C substituting for N (site 2 of 2) in β-Si3N4 [P63/m] (12.5% C) was studied in WC, where its net spin moment of the cell equals 0.999 μB and its largest spin moment on one atom equals 0.685 μB.
A neutral indium monovacancy in ordered InSb0.75As0.25 [P-43m, No. 215] (32-atom supercell) was studied in PBE0 (remark: doubtful), where its net spin moment of the cell equals 1 μB.
A nitrogen atom occupying a carbon lattice site (site 6 of 6) in TiSiC2 [P3m1, No. 156] (1 out of 24) was studied in GGA-PBEsol (remark: doubtful), where its net spin moment of the cell equals 0.246 μB and its largest spin moment on one atom equals 0.023 μB.
Within BLYP+D3(BJ), a lithium atom occupying a zinc lattice site in ZnGaAlO4 [Imma, No. 74] (1 out of 4) is found to have a net spin moment of the cell of 0.983 μB and a largest spin moment on one atom of 0.124 μB.
An aluminum atom occupying a silicon lattice site in HfSiO4 [I-4m2, No. 119] (+1% biaxial strain in the (001) plane (indexed on the ordered cell), 1 in 4) was studied in SCAN, where its net spin moment of the cell equals 1 μB and its largest spin moment on one atom equals 0.139 μB.
Fe substituting for Mo (next to 3 S and 3 Te) in Mo2SSeTe2 [P3m1] (1 in 8) was studied in rev-vdW-DF2, where its net spin moment of the cell equals 2.005 μB and its largest spin moment on one atom equals 1.881 μB.
Within DFT-LDA, a neutral Ga vacancy (3-fold site) in Ga3AsN2 [Cmc21] (36-atom cell) is found to have a net spin moment of the cell of 1 μB and a largest spin moment on one atom of 0.137 μB.
Within r²SCAN, a chromium atom occupying a rhodium lattice site in MgRh2O4 [I41/amd, No. 141] (1 out of 8) is found to have a net spin moment of the cell of 3 μB and a largest spin moment on one atom of 2.863 μB.
Within GGA-PBE, a neutral scandium monovacancy (site 2 of 2) in ordered YSc0.5Al0.5N2 [R3m, No. 160] (48-atom supercell) (remark: doubtful) is found to have a net spin moment of the cell of 0.344 μB and a largest spin moment on one atom of 0.042 μB.
Within GGA-PBEsol, a vanadium atom occupying a titanium lattice site in rhombohedral BaTiO3 [R3m, No. 160] (1 out of 7) is found to have a net spin moment of the cell of 1 μB and a largest spin moment on one atom of 0.526 μB.
Within r²SCAN, a neutral magnesium monovacancy (site 1 of 2) in ordered Mg0.25Zn0.75O [Cm, No. 8] (32-atom supercell) is found to have a net spin moment of the cell of 1.964 μB and a largest spin moment on one atom of 0.414 μB.
Within rev-vdW-DF2, a neutral nitrogen monovacancy in ReNCl4 [I4, No. 79] (24-atom supercell) (remark: doubtful) is found to have a net spin moment of the cell of 2.989 μB.
A nitrogen atom occupying an oxygen lattice site in ThO2 [I4/mmm, No. 139] (doped at 1 in 16, biaxially strained by -2% in the (001) plane) was studied in r²SCAN+D3(BJ)-ATM, where its net spin moment of the cell equals 1 μB and its largest spin moment on one atom equals 0.619 μB.
Within GGA-PBE, a neutral antimony monovacancy (site 5 of 7) in ordered InP0.125Sb0.875 [P1, No. 1] (32-atom supercell) (remark: doubtful) is found to have a net spin moment of the cell of 0.331 μB and a largest spin moment on one atom of 0.084 μB.
Zr substituting for Bi in a sheet of GeBiInTe4 (under +1% of biaxial strain in its plane, 1 in 4) was studied in r²SCAN+rVV10 (remark: doubtful), where its net spin moment of the cell equals 0.333 μB and its largest spin moment on one atom equals 0.037 μB.
Within GGA-PBE, a neutral silver monovacancy (site 1 of 2) in Ag2ReTcO8 [I-4, No. 82] (24-atom supercell) is found to have a net spin moment of the cell of 1 μB and a largest spin moment on one atom of 0.209 μB.
Within GGA-PBEsol, a nitrogen atom occupying an oxygen lattice site in cubic BaZrO3 (16.7% N-doped) is found to have a net spin moment of the cell of 1 μB.
I substituting for Te (site 1 of 2) in Al2TeSe [P3m1] (1 in 8) was studied in r²SCAN+D3(BJ), where its net spin moment of the cell equals 1 μB and its largest spin moment on one atom equals 0.061 μB.
F substituting for O (next to 1 Hf and 2 Zr) in HfZrO4 [I-4m2] (25% F) was studied in PW91 (remark: doubtful: the moment doesn't fit the electron count, so bands are partly filled on this k-mesh), where its net spin moment of the cell equals 0.845 μB and its largest spin moment on one atom equals 0.587 μB.
Pb substituting for In in InGa3Se3S [P3m1] (1 in 4) was studied in DFT-LDA (remark: doubtful), where its net spin moment of the cell equals 0.000 μB and its largest spin moment on one atom equals 0.000 μB.
Within GGA-PBEsol, an antimony atom occupying a selenium lattice site in a sheet of GePtS2Se2 (1 out of 12) (remark: doubtful: the moment doesn't fit the electron count, so bands are partly filled on this k-mesh) is found to have a net spin moment of the cell of 0.502 μB and a largest spin moment on one atom of 0.057 μB.
A neutral Bi vacancy (site 3 of 3) in Bi3V3N8 [Pm] (28-atom cell) was studied in DFT-LDA (remark: doubtful: the moment doesn't fit the electron count, so bands are partly filled on this k-mesh), where its net spin moment of the cell equals 2.301 μB and its largest spin moment on one atom equals 0.700 μB.
A neutral sodium monovacancy in NaPF6 [R-3, No. 148] (32-atom supercell) was studied in GGA-PBEsol, where its net spin moment of the cell equals 1 μB and its largest spin moment on one atom equals 0.068 μB.
Sb substituting for Si (site 1 of 2) in Mg4SnGeSi2N8 [P1] (1 in 4) was studied in r²SCAN, where its net spin moment of the cell equals 0.999 μB and its largest spin moment on one atom equals 0.236 μB.
A neutral F interstitial in HfZrTiGeO8 [I-4] (24-atom cell) was studied in GGA-PBE, where its net spin moment of the cell equals 1 μB and its largest spin moment on one atom equals 0.153 μB.
Within GGA-PBEsol, a gallium atom occupying a germanium lattice site in Ge3N4 [I-43d, No. 220] (1 out of 12) is found to have a net spin moment of the cell of 0.999 μB and a largest spin moment on one atom of 0.066 μB.
Within rev-vdW-DF2, a neutral tungsten-on-selenium antisite in 2H-WSe2 (24-atom supercell at +0.5% (0001) epitaxial strain) (remark: doubtful: the run may have ended in a false, metastable or unconverged electronic or spin state) is found to have a net spin moment of the cell of 0.100 μB and a largest spin moment on one atom of 0.069 μB.
A neutral Al vacancy in Cu2AlGaO4 [P-3m1] (32-atom cell) was studied in GGA-PBE, where its net spin moment of the cell equals 3 μB and its largest spin moment on one atom equals 0.240 μB.
Within GGA-PBEsol, a neutral titanium monovacancy in Mg2TiGeO6 [R3, No. 146] (40-atom supercell) is found to have a net spin moment of the cell of 4 μB and a largest spin moment on one atom of 0.517 μB.
Within GGA-PBE, a neutral aluminum monovacancy in ordered Al0.25Ga0.75N [P3m1, No. 156] (32-atom supercell) is found to have a net spin moment of the cell of 3.002 μB and a largest spin moment on one atom of 0.499 μB.
Within GGA-PBEsol, a neutral germanium monovacancy (site 4 of 5) in ordered Sn0.5Ge2.5N4 [Pm, No. 6] (28-atom supercell) is found to have a net spin moment of the cell of 4 μB and a largest spin moment on one atom of 0.589 μB.
A carbon atom occupying a nitrogen lattice site (site 3 of 8) in GeSi2N4 [Pm, No. 6] (1 out of 16) was studied in GGA-PBE, where its net spin moment of the cell equals 1 μB and its largest spin moment on one atom equals 0.872 μB.